[r²SCAN] Ti3N2F2 (R-3m) (remark: the magnetic order is undecided): largest atomic moment = 0.46 μB, magnetisation = 0.19 T, size of the spin polarisation at Fermi level = 52 %, lead of parallel spins over the best other order = 0.0 meV per magnetic atom
[r²SCAN] Li2AgMg2In3S8 (P-4): bulk modulus = 49 GPa
[QSGW] RbKAgSeCl (Cmc21): computed band gap = 2.60 eV
[r²SCAN+rVV10] Ca3Sn2Se2S3 (I4/mmm): density = 4.12 g/cm³, energy above competing phases = 66 meV/atom, cohesive energy = 4.44 eV/atom
[derived from a search for surface states (r²SCAN)] SrSiO2(OH)2 (P212121) (remark: may differ on a face or cut of like energy): share of the crystal's semilocal gap that the face keeps = 89 %
[r²SCAN] TiV2C2 (R-3m): bulk modulus = 237 GPa
[HSE] Mg4N2Se (Fd-3m): computed band gap = 3.28 eV
[HSE06+D3] ZrCl2 (zirconium dichloride) (P63/mmc): computed least direct gap = 2.11 eV, computed band gap with spin-orbit coupling = 1.31 eV, density = 4.40 g/cm³, energy above competing phases = -110 meV/atom